DFT results

[r²SCAN] Hf2NZr (100) in Cmmm, outermost layer Hf2NZr, subsurface Hf2NZr: surface energy = 1.89 J/m²
[r²SCAN] CaCuLaSSe2 (130) in Cmcm, outermost layer Cu, subsurface CaS: surface energy = 0.47 J/m²
[r²SCAN] AsMgPd5 (001) in P4/mmm, outermost layer half a layer of As, subsurface 2 Pd: surface energy = 1.39 J/m²
[r2SCAN+rVV10] Cl12Cs4SbTl (101) in I4_1/amd, outermost layer half a layer of Cs2Cl2, subsurface TlCl4: surface energy = 0.31 J/m²